Formula & Symmetry & Functional & Result \\
\hline
In2MgPd4Sc & #166 & r2SCAN & nearest neighbours (Sc–Pd) 2.76 Å; nearest neighbours (Mg–Pd) 2.78 Å; nearest neighbours (Pd–In) 2.79 Å \\
Ca4HgSn2 & R-3m & r2SCAN & nearest neighbours (Ca–Sn) 3.25 Å; nearest neighbours (Ca–Hg) 3.27 Å \\
Ag2Zn & P-62m & r2SCAN & nearest neighbours (Ag–Zn) 2.65 Å \\
Pd4Au & Immm & r2SCAN & nearest neighbours (Pd–Pd) 2.75 Å; nearest neighbours (Au–Au) 2.80 Å \\
Ba2Mg3Ag & R-3m & r2SCAN & nearest neighbours (Mg–Mg) 3.18 Å; nearest neighbours (Mg–Ag) 3.28 Å; nearest neighbours (Ba–Ag) 3.73 Å \\
Zr4Ta3 & I4/mmm & r2SCAN & nearest neighbours (Ta–Ta) 2.80 Å; nearest neighbours (Zr–Ta) 2.94 Å \\
Al7La3Pt4 & #12 & r2SCAN & nearest neighbours (Pt–Al) 2.51 Å; nearest neighbours (La–Pt) 2.98 Å; nearest neighbours (La–Al) 3.15 Å \\
BaCrO3 & #20 & r2SCAN+U & nearest neighbours (Cr–O) 1.86 Å; nearest neighbours (Ba–O) 2.78 Å \\
AuSn & #225 & r2SCAN & nearest neighbours (Au–Sn) 2.85 Å \\
V13Mo3 & Amm2 & r2SCAN & nearest neighbours (V–V) 2.56 Å; nearest neighbours (V–Mo) 2.59 Å \\
Co2Ir2Rh & #65 & r2SCAN & nearest neighbours (Co–Co) 2.30 Å; nearest neighbours (Co–Rh) 2.50 Å; nearest neighbours (Co–Ir) 2.63 Å \\
InNbNi4 & #63 & r2SCAN & nearest neighbours (Ni–Ni) 2.45 Å; nearest neighbours (Nb–Ni) 2.50 Å; nearest neighbours (Ni–In) 2.63 Å \\
Br8Co2Pu & #12 & r2SCAN+U+rVV10 & nearest neighbours (Co–Br) 2.31 Å; nearest neighbours (Pu–Br) 2.77 Å \\
NbTi2 & #11 & r2SCAN & nearest neighbours (Ti–Ti) 2.72 Å; nearest neighbours (Ti–Nb) 2.74 Å; nearest neighbours (Nb–Nb) 2.79 Å \\
Au2Cu9Pd & #123 & r2SCAN & nearest neighbours (Cu–Cu) 2.59 Å; nearest neighbours (Pd–Cu) 2.59 Å; nearest neighbours (Cu–Au) 2.63 Å \\
LaP & #194 & r2SCAN+rVV10 & nearest neighbours (La–P) 3.01 Å \\
As2BaO8Sc & #12 & r2SCAN & nearest neighbours (As–O) 1.67 Å; nearest neighbours (Sc–O) 2.09 Å; nearest neighbours (Ba–O) 2.75 Å \\
Li5MoO5 & #12 & r2SCAN+U & nearest neighbours (Li–O) 1.89 Å; nearest neighbours (Mo–O) 1.90 Å \\
AsCSc4 & #15 & r2SCAN & nearest neighbours (Sc–C) 2.23 Å; nearest neighbours (Sc–As) 2.69 Å \\
CrI6MnTl & #149 & r2SCAN+U+rVV10 & nearest neighbours (Cr–I) 2.76 Å; nearest neighbours (Mn–I) 2.89 Å; nearest neighbours (Tl–I) 3.40 Å \\
Cl6CsNp & #166 & r2SCAN+U & nearest neighbours (Np–Cl) 2.52 Å; nearest neighbours (Cs–Cl) 3.74 Å \\
AlCoPtTi & #216 & r2SCAN & nearest neighbours (Co–Al) 2.63 Å; nearest neighbours (Ti–Co) 2.63 Å; nearest neighbours (Ti–Pt) 2.63 Å \\
Cs2Cu3F12Mn & #166 & r2SCAN+U & nearest neighbours (Mn–F) 1.82 Å; nearest neighbours (Cu–F) 1.91 Å; nearest neighbours (Cs–F) 3.06 Å \\
Ag4In5Sr2 & #71 & r2SCAN & nearest neighbours (Ag–In) 2.79 Å; nearest neighbours (Sr–Ag) 3.16 Å \\
CeCm2O6 & #164 & r2SCAN & nearest neighbours (Cm–O) 2.34 Å; nearest neighbours (Ce–O) 2.35 Å \\
C10H10Cl6OZr & #2 & r2SCAN+rVV10 & nearest neighbours (H–C) 1.08 Å; nearest neighbours (C–O) 1.25 Å; nearest neighbours (C–C) 1.38 Å; nearest neighbours (C–Cl) 1.77 Å; nearest neighbours (Zr–O) 2.09 Å; nearest neighbours (Zr–Cl) 2.37 Å \\
BiFe2I8 & Cm & r2SCAN+U+rVV10 & nearest neighbours (Fe–I) 2.51 Å; nearest neighbours (Bi–I) 3.00 Å \\
CuMg2Rh5Si2 & #127 & r2SCAN & nearest neighbours (Rh–Si) 2.30 Å; nearest neighbours (Rh–Cu) 2.58 Å; nearest neighbours (Mg–Si) 2.66 Å \\
Cu3P2Y & #12 & r2SCAN & nearest neighbours (Cu–P) 2.24 Å; nearest neighbours (Y–P) 2.81 Å \\
CuTaTi & #129 & r2SCAN & nearest neighbours (Cu–Cu) 2.60 Å; nearest neighbours (Ti–Cu) 2.66 Å; nearest neighbours (Ta–Ta) 2.81 Å \\
MgPd5Pt6 & #71 & r2SCAN & nearest neighbours (Mg–Pd) 2.73 Å; nearest neighbours (Pd–Pt) 2.75 Å; nearest neighbours (Pd–Pd) 2.76 Å; nearest neighbours (Pt–Pt) 2.76 Å \\
B11 ZrAg & P4/nmm & r2SCAN & nearest neighbours (Ag–Ag) 2.88 Å; nearest neighbours (Zr–Ag) 2.94 Å \\